Computed values

BeCd2Zn2Te5 (space group R3m) by DFT-r2SCAN -> lowest zone-centre optic mode frequency (negative when imaginary) 23.25 1/cm
Sb3Se2 (space group R-3m) by PET-OMat-S (machine-learned potential) -> lowest zone-centre optic mode frequency (negative when imaginary) 49.81 1/cm
tetragonal LaOsSi3 (space group I4mm), (001) in-plane biaxial strain of -1% by DFT-HSE06 -> lowest zone-centre optic mode frequency (negative when imaginary) 128.8 1/cm
cubic NbIrCu4 (space group F-43m) by DFT-PBEsol -> lowest zone-centre optic mode frequency (negative when imaginary) 95.98 1/cm
TiNb5 (space group C2/m) by DFT-HSE06 -> lowest zone-centre optic mode frequency (negative when imaginary) 109.2 1/cm
monoclinic Cu2CdSiSeTe3 (space group Cm), -3% strain along [100], no Poisson relaxation by DFT-PBEsol -> lowest zone-centre optic mode frequency (negative when imaginary) 37.87 1/cm
tetragonal NbAlN2 (space group I4_1/amd) by PET-OMat-S (machine-learned potential) -> lowest zone-centre optic mode frequency (negative when imaginary) 164.5 1/cm
FrLuS2 (space group P63/mmc) by DFT-r2SCAN -> lowest zone-centre optic mode frequency (negative when imaginary) 34.35 1/cm, mean high-frequency relative permittivity 4.866, long-wavelength index of refraction (isotropic average) 2.206, n_e − n_o -0.081
rhombohedral Nb2AlC (space group R-3m), (0001) in-plane biaxial strain of -1.5% by DFT-r2SCAN -> lowest zone-centre optic mode frequency (negative when imaginary) 157.7 1/cm
cubic Mg6GeO8 (space group Fm-3m) by DFT-PBEsol -> lowest zone-centre optic mode frequency (negative when imaginary) 204.7 1/cm, mean high-frequency relative permittivity 3.229, mean phonon thermal conductivity κ_ph at a temperature of 300 K 13.83 W/(m K), orientation-averaged phonon thermal conductivity at 300 K for isotopically pure material 14.21 W/(m K), long-wavelength index of refraction (isotropic average) 1.797, n_e − n_o 0.000
orthorhombic SiS2 (space group Ibam), uniaxial strain ∥ [100]: -1.5% by r2SCAN+D3(BJ) -> lowest zone-centre optic mode frequency (negative when imaginary) 84.76 1/cm
rhombohedral ordered Cd0.4Zn0.6S0.4Te0.6 (space group R3m) by DFT-r2SCAN -> lowest zone-centre optic mode frequency (negative when imaginary) 25.12 1/cm
AgAl3As2Se2 (space group P-4m2) by DFT-r2SCAN -> lowest zone-centre optic mode frequency (negative when imaginary) 37.57 1/cm, mean high-frequency relative permittivity 7.056, long-wavelength index of refraction (isotropic average) 2.656
hexagonal TaS (space group P6_3/mmc) by DFT-r2SCAN -> lowest zone-centre optic mode frequency (negative when imaginary) 101.6 1/cm
cubic ZrRu2Sn (space group Fm-3m), (001) in-plane biaxial strain of -0.5% by DFT-r2SCAN -> lowest zone-centre optic mode frequency (negative when imaginary) 186.5 1/cm
trigonal BaCa2MgSi2O8 (space group P-3) by DFT-PBEsol -> lowest zone-centre optic mode frequency (negative when imaginary) 76.85 1/cm
rhombohedral Ti2NiAl3 (space group R-3m), with the lattice vectors of Ti2PdAl3 by DFT-PBEsol -> lowest zone-centre optic mode frequency (negative when imaginary) 104.5 1/cm
trigonal LuCuS2 (space group P3m1) by DFT-PBEsol -> lowest zone-centre optic mode frequency (negative when imaginary) 88.70 1/cm
tetragonal InGa6P7 (space group I-4m2) by DFT-PBEsol -> lowest zone-centre optic mode frequency (negative when imaginary) 53.51 1/cm, mean high-frequency relative permittivity 10.79, mean phonon thermal conductivity κ_ph at a temperature of 300 K 45.37 W/(m K), lattice thermal conductivity κ_⊥ (normal to c) at 300 K 54.35 W/(m K), orientation-averaged phonon thermal conductivity at 300 K for isotopically pure material 48.07 W/(m K), long-wavelength index of refraction (isotropic average) 3.285
rhombohedral Pb4MgS5 (space group R-3m) by DFT-r2SCAN -> lowest zone-centre optic mode frequency (negative when imaginary) 31.98 1/cm
orthorhombic Hf3Rh6Zn2Ga (space group Immm), under an applied pressure of 10 GPa by PET-OMAD-S (machine-learned potential) -> lowest zone-centre optic mode frequency (negative when imaginary) 85.61 1/cm
rhombohedral SrMgS2O8 (space group R-3) by HISS -> lowest zone-centre optic mode frequency (negative when imaginary) 91.39 1/cm
orthorhombic ordered YMn2Sn0.5Si1.5 (space group Amm2) by DFT-r2SCAN -> lowest zone-centre optic mode frequency (negative when imaginary) 106.5 1/cm
tetragonal KCoO2 (space group P4/nmm), (001) in-plane biaxial strain of -1% by DFT-HSE06 (remark: not the ground state) -> lowest zone-centre optic mode frequency (negative when imaginary) 105.2 1/cm